ordered Mg0.5Zn0.5O (P4/mmm), +2% equibiaxial strain in (001) / PET-OMAD-S (machine-learned potential) / strain energy per atom: 6.163 meV per atom / mean in-plane normal stress in the tension-positive convention: 4.800 GPa
ordered Sn0.1Si0.4Ge0.5 (Cm), +3.6% equibiaxial strain in (010) / GFN1-xTB (tight binding) / strain energy per atom: 25.59 meV per atom / mean in-plane normal stress in the tension-positive convention: 4.535 GPa
Cd7S3Se2Te2 (Imm2), +1% biaxial strain in (010), no Poisson relaxation / SevenNet-l3i5 (machine-learned potential) / strain energy per atom: 1.805 meV per atom / mean in-plane normal stress in the tension-positive convention: 0.948 GPa
InBiPBr, sheet, isotropic in-plane strain of +2% / DFT-PBE / strain energy per atom: 4.697 meV per atom / average in-plane stress (tensile positive): 1.036 N/m
SnSSe (P63mc), +0.75% equibiaxial strain in (0001) / PBE+D3 / strain energy per atom: 1.090 meV per atom / mean in-plane normal stress in the tension-positive convention: 0.915 GPa
BaPbZr2O6 (Pmm2), +3% equibiaxial strain in (010) / PET-OMat-S+D3(BJ) (machine-learned potential) / strain energy per atom: 19.15 meV per atom / mean in-plane normal stress in the tension-positive convention: 6.105 GPa
CdPSe3 (R-3), -1% equibiaxial strain in (0001) / r2SCAN+D3(BJ) / strain energy per atom: 1.936 meV per atom / mean in-plane normal stress in the tension-positive convention: -1.162 GPa
InP3O9 (Cc), -1% equibiaxial strain in (001) / PET-OMAD-S+D3(BJ) (machine-learned potential) / strain energy per atom: 0.962 meV per atom / mean in-plane normal stress in the tension-positive convention: -1.182 GPa
Ga2AlAsSb2 (Imm2), -3% biaxial strain in the (001) plane / PET-MAD-S 1.6 (machine-learned potential) / strain energy per atom: 13.75 meV per atom / mean in-plane normal stress in the tension-positive convention: -2.850 GPa
ZrTiH4 (C2/m), -3% biaxial strain in the (001) plane / TPSS (remark: doubtful: it includes the strain energy of another functional's geometry) / strain energy per atom: 4.452 meV per atom
TiO2-B, -3% biaxial strain in (001), no Poisson relaxation / GFN1-xTB (tight binding) / strain energy per atom: 22.77 meV per atom / mean in-plane normal stress in the tension-positive convention: -12.43 GPa
ordered InAl0.5Ga0.5O3 (Cm), +1.5% biaxial strain in (001), no Poisson relaxation / DFT-PBEsol / strain energy per atom: 5.277 meV per atom / mean in-plane normal stress in the tension-positive convention: 4.918 GPa
NaBiS2 (R-3m), +0.75% equibiaxial strain in (0001) / MACE-MPA-0 (machine-learned potential) / strain energy per atom: 0.777 meV per atom / mean in-plane normal stress in the tension-positive convention: 0.671 GPa
cubic ReO3, +1.5% biaxial strain in (110), no Poisson relaxation / PET-OMat-S (machine-learned potential) / strain energy per atom: 9.919 meV per atom / mean in-plane normal stress in the tension-positive convention: 7.533 GPa
CuCoPtNi (Pmmm), +0.75% equibiaxial strain in (100) / DFT-PBEsol (remark: doubtful: it includes the strain energy of another functional's geometry) / strain energy per atom: -2.599 meV per atom
MgGeN2 (R-3m), -2% equibiaxial strain in (0001) / vdW-DF-C09 / strain energy per atom: 13.22 meV per atom / mean in-plane normal stress in the tension-positive convention: -11.47 GPa
ordered Mg0.75Zn0.25O (Pm-3m), +1% [110] uniaxial strain, lateral dimensions fixed / rigid-ion Morse (force field) / strain energy per atom: 0.908 meV per atom / uniaxial normal stress (compression negative): 3.039 GPa
ordered Hg0.5Zn0.5S (R3m), -2.4% biaxial strain in (11-20), no Poisson relaxation / CHGNet 0.3.0 (machine-learned potential) / strain energy per atom: 10.91 meV per atom / mean in-plane normal stress in the tension-positive convention: -3.350 GPa
ScInSi2O7 (C2), +2% biaxial strain in (010), no Poisson relaxation / SevenNet-l3i5 (machine-learned potential) / strain energy per atom: 10.33 meV per atom / mean in-plane normal stress in the tension-positive convention: 6.516 GPa
ordered CdSe0.625Te0.375 (P3m1), -3% biaxial strain in (0001), no Poisson relaxation / PET-OMat-S (machine-learned potential) / strain energy per atom: 17.80 meV per atom / mean in-plane normal stress in the tension-positive convention: -3.138 GPa
ordered CdS0.75Se0.25 (Pmm2), -0.8% equibiaxial strain in (001) / DFT-PBE / strain energy per atom: 0.501 meV per atom / mean in-plane normal stress in the tension-positive convention: -0.377 GPa
ordered Sn0.25Ge0.75Se0.5Te0.5 (Pm), -3% equibiaxial strain in (001) / DFT (LDA) / strain energy per atom: 18.26 meV per atom / mean in-plane normal stress in the tension-positive convention: -4.029 GPa
MgZn5O6 (C222), +3% uniaxial strain parallel to [001] / SevenNet-0 (machine-learned potential) / strain energy per atom: 1.864 meV per atom / uniaxial normal stress (compression negative): 1.717 GPa
ordered Sn0.5Si0.5O2 (Cmmm), +2.4% equibiaxial strain in (001) / DFT-PBE / strain energy per atom: 12.46 meV per atom / mean in-plane normal stress in the tension-positive convention: 8.079 GPa
ordered Hf0.5Zr0.5SnSe4, sheet, uniaxial ΔL/L0 = +2.4% along the in-plane direction orthogonal to a shortest lattice vector / MACE-MPA-0 (machine-learned potential) / strain energy per atom: 3.530 meV per atom / 2D uniaxial stress σ (positive in tension): 1.076 N/m
TaSb2VO10 (Amm2), +0.75% equibiaxial strain in (010) / DFT-PBEsol / strain energy per atom: 0.973 meV per atom / mean in-plane normal stress in the tension-positive convention: 1.607 GPa
wurtzite CdS (P63mc), +1.5% biaxial strain in the (0001) plane, other dimensions held / PET-OMat-S (machine-learned potential) / strain energy per atom: 4.305 meV per atom / mean in-plane normal stress in the tension-positive convention: 1.710 GPa
TiAl (P4/nmm), +2% uniaxial strain parallel to [110] / RPBE (remark: doubtful) / strain energy per atom: 1.824 meV per atom
Al5InN6 (P31m), -1.5% equibiaxial strain in (0001) / PET-OMAD-S (machine-learned potential) / strain energy per atom: 6.383 meV per atom / mean in-plane normal stress in the tension-positive convention: -6.226 GPa
ordered Sn0.5Si0.5C (P-4m2), -1% equibiaxial strain in (100) / DFT (LDA) / strain energy per atom: 3.521 meV per atom / mean in-plane normal stress in the tension-positive convention: -4.415 GPa
HfSSe (P3m1), +1.5% uniaxial strain along [0001] / optB88-vdW / strain energy per atom: 0.630 meV per atom / uniaxial normal stress (compression negative): 0.503 GPa
GeSiCSn (P3m1), +2.4% biaxial strain in the (0001) plane / DFT-PBEsol (remark: doubtful: it includes the strain energy of another functional's geometry) / strain energy per atom: 28.62 meV per atom